First-principles data

Bi3Se4 [C2/m] was studied in r2SCAN+rVV10, where its mean Bader basin volume (Bi) equals 25.7 Å³ and its mean Bader basin volume (Se) equals 34.5 Å³.
Ag3In [P63/mmc] was studied in r2SCAN, where its mean Bader basin volume (Ag) equals 18.3 Å³ and its mean Bader basin volume (In) equals 18.6 Å³.
tetragonal Y5Co2Pd [I4/mcm] was studied in r2SCAN, where its mean Bader basin volume (Y) equals 19.2 Å³, its mean Bader basin volume (Co) equals 26.4 Å³ and its mean Bader basin volume (Pd) equals 39.5 Å³.
orthorhombic LiNH2SO3 [Pca2_1] was studied in r2SCAN, where its mean Bader basin volume (Li) equals 3.1 Å³, its mean Bader basin volume (N) equals 16.7 Å³, its mean Bader basin volume (H) equals 3.3 Å³, its mean Bader basin volume (S) equals 3.9 Å³ and its mean Bader basin volume (O) equals 18.0 Å³.
orthorhombic ZrOF2 [Pnna] was studied in r2SCAN, where its mean Bader basin volume (Zr) equals 10.7 Å³, its mean Bader basin volume (O) equals 19.8 Å³ and its mean Bader basin volume (F) equals 16.5 Å³.
Within r2SCAN+rVV10, triclinic MoSe4Br [P-1] is found to have a mean Bader basin volume (Mo) of 13.0 Å³, a mean Bader basin volume (Se) of 26.4 Å³ and a mean Bader basin volume (Br) of 33.8 Å³.
orthorhombic Rb2AuBrF8 [Immm] was studied in r2SCAN, where its mean Bader basin volume (Rb) equals 25.2 Å³, its mean Bader basin volume (Au) equals 16.1 Å³, its mean Bader basin volume (Br) equals 19.1 Å³ and its mean Bader basin volume (F) equals 14.9 Å³.
Within r2SCAN, orthorhombic ordered Sr0.5Ca0.5Al [Amm2] is found to have a mean Bader basin volume (Sr) of 23.2 Å³, a mean Bader basin volume (Ca) of 18.1 Å³ and a mean Bader basin volume (Al) of 42.1 Å³.
Within r2SCAN, tetragonal Y4NbN5 [I4] is found to have a mean Bader basin volume (Y) of 12.8 Å³, a mean Bader basin volume (Nb) of 12.3 Å³ and a mean Bader basin volume (N) of 14.6 Å³.
Within r2SCAN, orthorhombic TiGe [Pnma] is found to have a mean Bader basin volume (Ti) of 11.1 Å³ and a mean Bader basin volume (Ge) of 20.7 Å³.
triclinic PtAuF6 [P-1] was studied in r2SCAN, where its mean Bader basin volume (Pt) equals 12.2 Å³, its mean Bader basin volume (Au) equals 18.5 Å³ and its mean Bader basin volume (F) equals 13.4 Å³.
SrNi2B2 [Cmcm] was studied in r2SCAN, where its mean Bader basin volume (Sr) equals 20.6 Å³, its mean Bader basin volume (Ni) equals 14.7 Å³ and its mean Bader basin volume (B) equals 12.6 Å³.
Within r2SCAN, tetragonal Y3MgCo2 [P4/mmm] is found to have a mean Bader basin volume (Y) of 18.2 Å³, a mean Bader basin volume (Mg) of 28.8 Å³ and a mean Bader basin volume (Co) of 25.8 Å³.
trigonal TlCaScBr6 [P-31c] was studied in r2SCAN+rVV10, where its mean Bader basin volume (Tl) equals 32.7 Å³, its mean Bader basin volume (Ca) equals 13.7 Å³, its mean Bader basin volume (Sc) equals 10.4 Å³ and its mean Bader basin volume (Br) equals 40.6 Å³.
Within r2SCAN, hexagonal ScZrZn6 [P-6m2] is found to have a mean Bader basin volume (Sc) of 11.4 Å³, a mean Bader basin volume (Zr) of 15.2 Å³ and a mean Bader basin volume (Zn) of 16.9 Å³.
Within r2SCAN, L10 NiPt [P4/mmm] is found to have a mean Bader basin volume (Ni) of 9.9 Å³ and a mean Bader basin volume (Pt) of 16.4 Å³.